Calculated properties

compound	system	theory	remark	harmonic normal-mode frequency [1/cm]
hydroxylated (101) face of α-cristobalite SiO$_2$ with 4.9 OH nm⁻² present as single silanols	band of the skeletal bend at Si bonded to C and three O (mixed with the skeletal bend at C bonded to two C and Si; skeletal bend at CH bonded to two C; one mode per cell) at the reacting site after the step O-H* + SiPh(OMe)3 → O-SiPh(OMe)2* + MeOH, 1.6 nm² cell	rev-vdW-DF2	such values missed their lab check in r2SCAN+rVV10; the product may have lower forms	473
Si(100)-(2×1), with one H on each dimer atom	gain peak (mostly the N-C stretch of CH3 bonded to N) in the infrared difference spectrum (after less before, reacting groups only, field normal to the surface, 20 cm-1 line width) of the step Si-H* + Hf(NEtMe)4 → Si-Hf(NEtMe)3* + HNEtMe, 1.2 nm² cell	r²SCAN+rVV10	the product may have lower forms	986
amorphous Si$_3$N$_4$ at surface coverages of 4.3 nm⁻² for NH$_2$ and 4.3 nm⁻² for NH	band of the wag of NH2 bonded to Si (one mode per cell), 1.2 nm² cell	r²SCAN+rVV10	such values missed their lab check in r2SCAN+rVV10; one small patch, and a learned potential made the glass; less sure, as it couples to atoms that were held	672